When monoclinic InGa3TeSe3 (Cm) is calculated with rVV10, the shear modulus (Hill average) is 14.51 GPa, the Young's modulus (Hill average) is 37.02 GPa and the Poisson's ratio (Hill average) is 0.275.
When Rb5AuO2Te (P4/mmm) is calculated with HSE06 hybrid DFT, the shear modulus (Hill average) is 9.70 GPa, the Young's modulus (Hill average) is 25.23 GPa, the elastic constant C11 is 37.49 GPa, the elastic constant C12 is 8.34 GPa, the elastic constant C13 is 13.66 GPa and the elastic constant C33 is 46.24 GPa.
When triclinic WMo4Al (P-1) is calculated with SevenNet-l3i5 (machine-learned potential), the shear modulus (Hill average) is 58.26 GPa, the Young's modulus (Hill average) is 161.3 GPa, the Poisson's ratio (Hill average) is 0.385, the longitudinal speed of sound in a polycrystal is 5.462 km/s, the transverse speed of sound in a polycrystal is 2.365 km/s and the elastic Debye temperature is 317.0 K.
We ran SevenNet-0 (machine-learned potential) on orthorhombic Cs2RbMg12As9 (Cmmm) and found that its shear modulus (Hill average) is 11.72 GPa, its Young's modulus (Hill average) is 29.88 GPa, its highest zone-centre vibration of the computed cell is 309.8 cm⁻¹, its energy of mixing from CsMg4As3 and RbMg4As3 in the P4/mmm structure is 0.327 meV/atom, its Poisson's ratio (Hill average) is 0.275 and its longitudinal speed of sound in a polycrystal is 3.356 km/s.
When orthorhombic TiRh6Au2 (Immm) is calculated with PET-OMat-S (machine-learned potential), the shear modulus (Hill average) is 89.08 GPa, the Young's modulus (Hill average) is 232.8 GPa, the highest zone-centre vibration of the computed cell is 219.9 cm⁻¹, the energy of mixing from TiRh8 and TiAu8 in the I4/mmm structure is 46.88 meV/atom, the Poisson's ratio (Hill average) is 0.307 and the longitudinal speed of sound in a polycrystal is 4.949 km/s.
When monoclinic Fe5Co4Ge (C2/m) is calculated with PET-OMat-S (machine-learned potential), the shear modulus (Hill average) is 86.91 GPa, the Young's modulus (Hill average) is 224.2 GPa, the Poisson's ratio (Hill average) is 0.290, the longitudinal speed of sound in a polycrystal is 5.915 km/s, the transverse speed of sound in a polycrystal is 3.218 km/s and the elastic Debye temperature is 471.8 K.
When rhombohedral Al2Mo4W (R3m) is calculated with PET-OMat-S (machine-learned potential), the shear modulus (Hill average) is 74.74 GPa, the Young's modulus (Hill average) is 198.6 GPa, the highest zone-centre vibration of the computed cell is 316.4 cm⁻¹, the energy of mixing from Al2W5 and Al2Mo5 in the R-3m structure is -16.73 meV/atom, the Poisson's ratio (Hill average) is 0.328 and the longitudinal speed of sound in a polycrystal is 5.573 km/s.
When Sn4GeSiC2 (Pm) is calculated with PET-OMat-S (machine-learned potential), the shear modulus (Hill average) is 16.36 GPa, the Young's modulus (Hill average) is 43.82 GPa, the highest zone-centre vibration of the computed cell is 1036 cm⁻¹, the Poisson's ratio (Hill average) is 0.339, the longitudinal speed of sound in a polycrystal is 3.556 km/s and the transverse speed of sound in a polycrystal is 1.753 km/s.
When rhombohedral Ir2Pd3 (R-3m) is calculated with SevenNet-l3i5 (machine-learned potential), the shear modulus (Hill average) is 66.15 GPa, the Young's modulus (Hill average) is 179.9 GPa, the elastic constant C11 is 337.3 GPa, the elastic constant C12 is 168.4 GPa, the elastic constant C13 is 146.2 GPa and the elastic constant C33 is 330.1 GPa.
When tetragonal BaAg3In4 (P4/mmm) is calculated with PET-OMAD-S (machine-learned potential), the shear modulus (Hill average) is 15.26 GPa, the Young's modulus (Hill average) is 41.67 GPa, the elastic constant C11 is 75.86 GPa, the elastic constant C12 is 28.21 GPa, the elastic constant C13 is 47.07 GPa and the elastic constant C33 is 71.94 GPa.
We ran SevenNet-0 (machine-learned potential) on monoclinic BaRhPdBi2 (P21/m) and found that its shear modulus (Hill average) is 16.52 GPa, its Young's modulus (Hill average) is 46.00 GPa, its Poisson's ratio (Hill average) is 0.392, its longitudinal speed of sound in a polycrystal is 3.114 km/s, its transverse speed of sound in a polycrystal is 1.311 km/s and its elastic Debye temperature is 148.2 K.
We ran PET-MAD-S 1.6 (machine-learned potential) on monoclinic Ta5Mo3 (C2/m) and found that its shear modulus (Hill average) is 77.87 GPa, its Young's modulus (Hill average) is 202.1 GPa, its Poisson's ratio (Hill average) is 0.298, its longitudinal speed of sound in a polycrystal is 4.332 km/s, its transverse speed of sound in a polycrystal is 2.325 km/s and its elastic Debye temperature is 299.5 K.